Computed values

Calculations on a Bi substitutional on Se in ordered Mg0.5Cd0.5Se (space group No. 115) (on 1 of 16 sublattice sites) with rMS-RPBEl (remark: doubtful: it includes the strain energy of another functional's geometry) yield a ΔE_sub of 3.21 eV. With DFT-PBEsol, we obtain for an Au substitutional on Co in Co1 Ge2 Pt1 (space group No. 11) (on 1 of 8 sublattice sites) a ΔE_sub of 1.17 eV. With r2SCAN+rVV10, we obtain for Si substituting for Ga (site 2 of 2) in InGa2Al3Sb6 (space group Cm) (1 in 6) (remark: doubtful) a ΔE_sub of 1.40 eV. Calculations on a Ti substitutional on Ta (next to 10 Co and 2 Rh) in Co8 Rh1 Ta3 (space group No. 10) (on 1 of 6 sublattice sites) with DFT-PBEsol yield a ΔE_sub of -0.16 eV. Calculations on a Ba substitutional on La in La2 Mg1 Si2 (space group No. 127) (on 1 of 12 sublattice sites) with WC (remark: doubtful: it includes the strain energy of another functional's geometry) yield a ΔE_sub of 1.07 eV. Calculations on Ir substituting for Pt in Pt2PdSi4 (space group R-3m) (1 in 8) with DFT-PBEsol yield a ΔE_sub of -0.04 eV. Calculations on Rh substituting for Ir in A15 V3Ir (space group Pm-3n) (1 in 8) with PET-OMat-S (machine-learned potential) yield a ΔE_sub of 0.73 eV. Calculations on a Sn substitutional on Al (site 4 of 6) in ordered Ga0.25Al0.75As (space group No. 160) (on 1 of 18 sublattice sites) with BLYP (remark: doubtful: it includes the strain energy of another functional's geometry) yield a ΔE_sub of 2.27 eV. With DFT-HSE06, we obtain for a Sb substitutional on P in Ba1 O8 P2 Si1 (space group No. 12) (on 1 of 8 sublattice sites) a ΔE_sub of 5.94 eV. Calculations on K substituting for Ba in BaMgAu2Al2 (space group P-3m1) (1 in 9) with r2SCAN+SOC yield a ΔE_sub of 1.31 eV. Calculations on a Mg substitutional on Zn in Al1 Ca2 Zn3 (space group No. 194) (on 1 of 18 sublattice sites) with DFT-PBEsol yield a ΔE_sub of 0.39 eV. Calculations on Li substituting for Sn in Ag2SnTiS4 (space group Pmn21) (1 in 4) with DFT-PBEsol yield a ΔE_sub of -1.31 eV. With r2SCAN+rVV10, we obtain for a Sn substitutional on Al in Al1 Cu1 Hg2 Te4 (space group No. 31) (on 1 of 4 sublattice sites) (remark: doubtful) a ΔE_sub of 1.51 eV. With DFT-r2SCAN, we obtain for Fe substituting for Cr in CrMnAl (space group I4mm) (1 in 9) a ΔE_sub of 0.31 eV. Calculations on a vanadium substitutional on Ta in tantalum disulfide (space group No. 166) (on 1 of 8 sublattice sites) with rVV10 (remark: doubtful) yield a ΔE_sub of 0.29 eV. Calculations on a Ta substitutional on Ti (next to 12 Ti) in Ti4 Zn1 (space group No. 139) (on 1 of 20 sublattice sites) with DFT-r2SCAN yield a ΔE_sub of 0.10 eV.